HSE06 on r²SCAN geometries run on non-crystalline In–Ga–Zn oxide with [In]:[Ga]:[Zn] = 1:3:6, In atom (neighbours O at 2.03, 2.18, 2.18, 2.22 and 2.38 Å; nearest metal Zn at 2.97 Å; 2.14 Å from the defect) at an O vacancy (charge +1; the missing O was bonded to 1 In, 1 Ga and 1 Zn; nearest metals Ga at 2.1 Å, In at 2.1 Å, Zn at 2.5 Å, Zn at 3.2 Å and Ga at 3.4 Å) (remark: a learned potential made the glass; this form is never the stable one in HSE06) finished: s-projected atomic spin population (PAW sphere) = 0.020 electrons, p-electron spin moment of the atom within its PAW sphere = 0.012 electrons, on-site d spin population (PAW sphere) = 0.003 electrons
RPBE//r²SCAN+rVV10 run on Si(001)-(2×1):Cl, reaction Si2H6(g) + Cl* → SiH3* + SiH3Cl(g) (exchange with a surface group; the two bonds swap partners) at a surface Ge atom next to Ge, slab model with a 2.36 nm² lateral cell (remark: not checked against measurements) finished: binding energy before reaction (negative if bound) = 0.14 eV, reaction energy from separated reactants to separated products = -0.48 eV, reaction energy excluding product desorption (separated reactants to adsorbed products) = 0.70 eV
r²SCAN on r²SCAN+rVV10 geometries run on α-cristobalite SiO2(101) with 4.9 single silanols per nm², C atom (in C10H18HfNO; bonded to 3 H and N; one of 2 alike) of the adsorbed product of the step O-Hf(C5H5)(NMe2)2* + iPrOH → O-Hf(C5H5)(NMe2)(OiPr)* + HNMe2 (earlier: HfCp(NMe2)3 binds at O-H and loses NMe2 as HNMe2), coverage 0.61 per nm² (remark: the product may have lower forms) finished: Bader effective charge of carbon in the ground state = 0.37 e, q_Bader(C) with the core hole (hole charge included) = -0.74 e, extra electrons in the adsorbate's Bader volumes with the core hole relative to the ground state (overestimate of charge transfer) = 0.07
r²SCAN-D4/SMD//B3LYP-D4 with no outer waters run on complexation equilibrium [Cu(H2O)6]²⁺ + CHO2⁻ ⇌ [Cu(CHO2)(H2O)5]⁺ + H2O in water, ligand, in any protonation state: formate (remark: the same calculation in ωB97M-V/SMD missed its lab check; the method's mean absolute error on like measurements is 8.8 log units) finished: log10 of the stability constant at 25 °C = 10.4
transition-state theory on PBE0-D3(BJ) run on the gas-phase reaction AsH2(NEt2) → AsH2(NHEt) + C2H4 (remark: not checked against measurements) finished: decadic logarithm of k∞ in s⁻¹ at a temperature of 200 °C = -15.7, decadic logarithm of k∞ in s⁻¹ at a temperature of 300 °C = -10.6, decadic logarithm of k∞ in s⁻¹ at a temperature of 400 °C = -7.0
CCSD(T)//ωB97X-D3(BJ) run on dissociation of an isolated TiOCl2 molecule into TiCl2 and O⁻ upon capture of a free electron (remark: not checked against measurements; some of this molecule's thresholds have a large triples correction) finished: thermochemical threshold at 0 K = 5.45 eV
rev-vdW-DF2 run on surface-bound SiC on silicon-terminated C54-TiSi2(111) finished: closest C(ads)–Si(surf) contact = 1.88 Å, closest C(ads)–Ti(surf) contact = 2.26 Å, nearest-neighbour distance from adsorbate Si to surface Si = 2.49 Å, closest Si(ads)–Ti(surf) contact = 2.79 Å, intramolecular C–Si bond length of the adsorbed species = 1.90 Å
DFT-r2SCAN run on amorphous In-Ga oxide (In:Ga = 3:1), O atom (bonded to 1 In and 2 Ga; to 2 In and 2 Ga without the defect; 2.77 Å from the defect) at an O vacancy holding two H (charge +2; as one H on metal and a hydroxyl; the missing O was bonded to 1 In and 2 Ga; nearest metals In at 1.8 Å, Ga at 1.8 Å, Ga at 2.7 Å, Ga at 2.9 Å and Ga at 3.5 Å) (remark: not checked against measurements; a learned potential made the glass; without the cell's charged background, about 0.2 eV higher per unit of positive charge; with the core hole its sign may differ) finished: O 1s binding energy shift in the initial-state approximation, relative to the O mean in the pristine film = 0.51 eV, defect-induced initial-state shift in the O 1s binding energy of the same atom = 0.05 eV
PBEsol + Kubo-Greenwood run on amorphous HfAl (a-HfAl), quenched from the melt, no thermal motion (remark: the same calculation in r2SCAN missed its lab check on glasses; a learned potential made the glass) finished: ρ_0 = 187 μΩ cm
rev-vdW-DF2 run on adsorbed Co monomer on fully F-capped Si(111) (one F per topmost Si) (remark: the same calculation in r2SCAN+rVV10 missed its lab check on barriers; the adatom is metastable, as it's lower once it enters or rearranges the surface; it may sink or react before it hops; it lies within the top layers, so is no ordinary adatom; an idealized termination) finished: lowest-barrier direction's hop activation energy = 2.322 eV
r²SCAN-D4//ωB97X-D3(BJ) run on gas-phase dissociation HfCl4(PMe3) → HfCl4 + PMe3 (remark: not checked against measurements) finished: D_0 = 1.04 eV
one-shot HSE06 on r²SCAN+rVV10 orbitals and geometries run on a free-standing (111) film of 3 cation layers cut from brookite (Pbca) TiO2, indexed on a 9.2 × 5.4 × 5.1 Å cell, bare (remark: not checked against measurements; these methods wrongly put other TiO2 phases below rutile) finished: total energy minus that of the bulk rutile (P42/mnm) phase = 283.5 meV per cation, energy of the parent bulk crystal relative to bulk rutile (P42/mnm) = -42.7 meV per cation
HSE06 ΔSCF on r²SCAN+rVV10 geometries run on bare monoclinic-phase HfO2 (001) substrate, F atom (in F5W; bonded to W, and to 2 Hf of the surface) of reacted WF6 (split into F5OW (with O from the slab, on Hf) and F (on Hf)), adsorbed at a surface density of 0.95 × 10¹⁴ per cm² (remark: not checked against measurements; the surface is metastable, as it has a lower form; other products may be lower) finished: F 1s core-level shift with respect to W-bound F in gaseous WF6 = -0.96 eV
DD-RSH-CAM run on α-SnO (space group P4/nmm), interstitial C (remark: this charge state isn't settled) finished: nearest-neighbour C–O distance, charge state +2 = 1.26 Å, nearest-neighbour C–Sn distance, charge state -2 = 2.07 Å
DD-r²SCAN + one-dimensional multiphonon theory with HSE06 coupling run on wurtzite GaN (space group P63mc), Mo on Ga's site, net spin 1 μB at charge +2 and 2 μB at charge +1 (remark: from an extrapolated curve; other routes probably dominate; such values missed their lab check badly, and real capture can be far faster) finished: direct NMP hole capture cross section, 300 K, charge state +1 = 1.4e-22 cm²
ωB97M-V//ωB97X-D3(BJ) run on gaseous TaF5(py), name: pentafluoro(pyridine)tantalum finished: carbon 2p content of the orbital containing the added electron in the relaxed negative ion = 68 %, nitrogen 2p content of the orbital containing the added electron in the relaxed negative ion = 17 %, tantalum 5d content of the orbital containing the added electron in the relaxed negative ion = 9 %, RMS radius of the excess-electron orbital in the relaxed anion = 2.2 Å